Calculated properties

crystal & system & method & remark & result \\
\hline
α-cristobalite SiO$_2$(101) surface with 4.9 single silanol groups per nm² & N atom (in C6H19GaHfN3O2; bonded to 2 C and Hf; one of 3 alike) of the adsorbed product of the step Ga-O-H* + Hf(NMe2)4 → Ga-O-Hf(NMe2)3* + HNMe2 (earlier: GaMe3 binds at O-H and loses Me as CH4, then H2O replaces the grafted group's Me with OH, releasing CH4 (twice)), surface coverage 0.61 nm⁻² & HSE06 ΔSCF on r2SCAN+rVV10 geometries & not checked against measurements; the product may have lower forms & N 1s binding energy shift relative to N bonded to 2 C and one Hf in gas-phase TDMAH 0.34 eV \\
reaction Al(CH3)3* → Al(CH3)2* + CH3* on Al/Ni-terminated NiAl(110) precovered with 7.5 CH3 per nm² & slab area 0.94 × 10⁻¹⁴ cm² per cell & harmonic transition-state theory on r2SCAN+rVV10//rev-vdW-DF2 & the same calculation in rev-vdW-DF2 missed its lab check on clean surfaces' barriers; the barrier may be too high, as the path starts above the reactants' lowest state; the saddle has no imaginary mode on a rigid slab; may be too fast, as any rise to the separated fragments isn't counted & 200 °C forward rate constant, log10(k/s⁻¹) -1.7; 300 °C forward rate constant, log10(k/s⁻¹) 0.3; 400 °C forward rate constant, log10(k/s⁻¹) 1.6; log10(s$_r$) at 300 °C, with s$_r$ the reactive sticking coefficient without blocking by the layer -11.3 \\